DFT results

CoMn2Cr (space group P4/mmm, #123) by DFT-r2SCAN (remark: metallic, and in good metals electrons carry most of the heat) -> bulk over shear modulus 1.23, longitudinal sound speed 5.85 km/s, transverse sound speed 3.65 km/s, mean sound speed 4.03 km/s, Debye temperature 515 K, minimum lattice thermal conductivity 1.4 W/(m K)
In2Bi2Se5 (space group P-3m1, #164) by r2SCAN+rVV10 -> bulk over shear modulus 2.09, longitudinal sound speed 3.05 km/s, transverse sound speed 1.65 km/s, mean sound speed 1.84 km/s, Debye temperature 182 K, minimum lattice thermal conductivity 0.39 W/(m K)
SrIrCu (space group Imma) by DFT-r2SCAN (remark: metallic, and in good metals electrons carry most of the heat) -> bulk over shear modulus 2.58, longitudinal sound speed 3.94 km/s, transverse sound speed 1.99 km/s, mean sound speed 2.23 km/s, Debye temperature 250 K, minimum lattice thermal conductivity 0.63 W/(m K)
Zr5Pb3S (space group P63/mcm) by DFT-r2SCAN (remark: metallic, and in good metals electrons carry most of the heat) -> bulk over shear modulus 1.77, longitudinal sound speed 4.61 km/s, transverse sound speed 2.62 km/s, mean sound speed 2.91 km/s, Debye temperature 310 K, minimum lattice thermal conductivity 0.70 W/(m K)